DFT results

1. MnFeO2 (#122): r2SCAN+U V/N 12.8 Å3/atom
2. PdCuAuZn2 (#129), spin-unpolarized: r²SCAN ΔEf -0.30 eV atom⁻¹
3. SrLa3Co2O8 (#8): PBE+U V/N 13.6 Å3/atom
4. KTiO2F (P4/mmm): r2SCAN+rVV10 V/N 12.1 Å3/atom
5. Ag3GeO4 (P-43n): r²SCAN maximum on-site magnetic moment 0.16 Bohr magnetons, magnetisation μ0M 0.11 T, modulus of the electron spin polarization P(EF) 79 %, energy of the lowest non-ferromagnetic order relative to the ferromagnetic state 11 meV per magnetic atom
6. Sr2LuSi6 (#141): r²SCAN V/N 21.2 Å3/atom
7. LuIn (#123): r²SCAN shear modulus 35 GPa, Young's modulus (Y) 90 GPa
8. BaCu5CdP2 (#123): r²SCAN volumetric mass density 6.85 g/cm³, E_hull (compound itself excluded from the hull) 13 meV atom⁻¹, cohesive energy of the solid 3.65 eV atom⁻¹, Fermi-level density of states 0.20 per eV per atom
9. diselenium dibromide (#14): HSE calculated minimum direct band gap 2.83 eV
10. SnBi2 (#164): r²SCAN net magnetic moment μ 0.00 Bohr magnetons per atom
11. LaScOSe2 (#62): r2SCAN+rVV10 ΔEf -2.78 eV atom⁻¹
12. NaNi2O4 (#166): r²SCAN volumetric mass density 4.44 g/cm³, cohesive energy of the solid 4.35 eV atom⁻¹
13. Hg10Te9 (#156): r²SCAN ΔEf -0.17 eV atom⁻¹
14. Li4Sc5Pd4 (#139): GGA-PBE V/N 19.2 Å3/atom
15. MnSiO4 (#65): r2SCAN+U net magnetic moment μ 0.00 Bohr magnetons per atom
16. Ti5SnS4 (P-6m2): GGA-PBE net magnetic moment μ 0.00 Bohr magnetons per atom